{"formula": "RaAl2Br8", "sg": "P2/c", "xc": "r2SCAN+rVV10", "d_NN(Al–Br) [angstrom]": 2.31, "d_NN(Ra–Br) [angstrom]": 3.39}
{"formula": "CeNaFr2Br6", "sg": "Fm-3m", "xc": "HSE06", "max. abs. magnetic moment per Ce atom (within atomic spheres) [Bohr magnetons]": 0.99}
{"formula": "Sn5Ag3Ca6", "sg": "Cm", "xc": "r2SCAN", "cell volume per atom [Å³ per atom]": 27.6}
{"formula": "ZnPt5", "sg": "Cmmm", "xc": "r2SCAN", "imaginary part of the interband dielectric function at 0.5 eV": 141, "imaginary part of the interband dielectric function at 0.75 eV": 87, "imaginary part of the interband dielectric function at 1 eV": 63, "imaginary part of the interband dielectric function at 1.25 eV": 50, "imaginary part of the interband dielectric function at 1.5 eV": 43, "imaginary part of the interband dielectric function at 2 eV": 27}
{"formula": "AlCuBr2Cl2", "sg": "C2", "xc": "r2SCAN+rVV10", "E_form [eV/atom]": -1.20}
{"formula": "MgZr2TiC", "sg": "P4/mmm", "xc": "r2SCAN", "magnetic moment per atom [μ_B/atom]": 0.00}
{"formula": "FrCmTe4", "sg": "P4/nbm", "xc": "r2SCAN+rVV10", "cell volume per atom [Å³ per atom]": 38.3}
{"formula": "VPd5", "sg": "Amm2", "xc": "r2SCAN", "n(V 3d) per atom summed over filled states": 3.7, "normalized first moment of the occupied V 3d projected density of states about E_F [eV]": -2.10, "n(Pd 4d) per atom summed over filled states": 9.3, "normalized first moment of the occupied Pd 4d projected density of states about E_F [eV]": -2.93}